At the r2SCAN+rVV10 level, Am3NaI8 (space group R-3m) shows a local magnetic moment on Am of 6.48 μ_B.
At the DFT-r2SCAN level, NbFeB (space group P-62m) shows a local magnetic moment on Nb of -0.03 μ_B.
At the DFT-r2SCAN level, Co5Hf (space group Cmmm) shows a local magnetic moment on Hf of -0.28 μ_B.
According to r2SCAN+U, TiPaCrO6 (space group P-31c) has a local magnetic moment on Cr of 2.52 μ_B.
At the r2SCAN+rVV10 level, MnTaS4 (space group P2/m) shows a local magnetic moment on Mn of 3.53 μ_B and a local magnetic moment on Ta of 0.15 μ_B.
According to r2SCAN+U+rVV10, PuCuBr6 (space group C2/m) has a local magnetic moment on Cu of -0.47 μ_B and a local magnetic moment on Pu of 4.06 μ_B.
At the r2SCAN+U level, PaCr2SrO8 (space group I-4m2) shows a local magnetic moment on Pa of 0.05 μ_B.
According to DFT-r2SCAN, CrNi9Sn2 (space group P4/mmm) has a local magnetic moment on Cr of 2.32 μ_B.
According to DFT-r2SCAN, Pt3Pd12Ir (space group P4/mmm) has a local magnetic moment on Ir of 0.32 μ_B.
According to r2SCAN+U+rVV10, Mn2CuCsI8 (space group P-3) has a local magnetic moment on Cu of -0.41 μ_B and a local magnetic moment on Mn of 4.42 μ_B.
At the r2SCAN+U+rVV10 level, PdCo2RbBr8 (space group P-1) shows a local magnetic moment on Co of 2.54 μ_B and a local magnetic moment on Pd of -0.47 μ_B.
At the DFT-r2SCAN level, RuCuSrO5 (space group C2/c) shows a local magnetic moment on Cu of -0.52 μ_B and a local magnetic moment on Ru of 1.01 μ_B.
According to r2SCAN+U, CoO2 (space group Pnnm) has a local magnetic moment on Co of 0.22 μ_B and a local magnetic moment on O of 0.36 μ_B.
At the r2SCAN+U level, CoRb3O3 (space group P63/m) shows a local magnetic moment on Co of 2.65 μ_B and a local magnetic moment on O of 0.32 μ_B.
According to DFT-r2SCAN, TiHg2Cd (space group P4/mmm) has a local magnetic moment on Ti of 1.28 μ_B.
At the DFT-r2SCAN level, AmAg5Ra2S6 (space group C2/m) shows a local magnetic moment on Am of 5.90 μ_B.
At the DFT-r2SCAN level, PtPdNi3 (space group C2/m) shows a local magnetic moment on Pd of 0.24 μ_B and a local magnetic moment on Pt of 0.33 μ_B.
According to DFT-r2SCAN, AuFe4 (space group I4/m) has a local magnetic moment on Fe of 2.96 μ_B and a local magnetic moment on Au of 0.14 μ_B.
According to r2SCAN+U, NpK5F9 (space group Cmc21) has a local magnetic moment on Np of 2.61 μ_B.
According to DFT-r2SCAN, Rh2Cs3O4 (space group Cmcm) has a local magnetic moment on Rh of 0.84 μ_B.
According to r2SCAN+U, CaTiW(PO4)3 (space group Cc) has a local magnetic moment on Ti of -0.70 μ_B and a local magnetic moment on W of 0.93 μ_B.
According to r2SCAN+rVV10, U2MnK2Te6 (space group C2/m) has a local magnetic moment on Mn of 4.47 μ_B and a local magnetic moment on U of 2.27 μ_B.
At the DFT-r2SCAN level, Pt2Eu3 (space group R-3) shows a local magnetic moment on Pt of -0.09 μ_B.
According to DFT-r2SCAN, FeCoRhPt (space group I-4m2) has a local magnetic moment on Fe of 3.33 μ_B, a local magnetic moment on Co of 2.25 μ_B, a local magnetic moment on Rh of 0.83 μ_B and a local magnetic moment on Pt of 0.43 μ_B.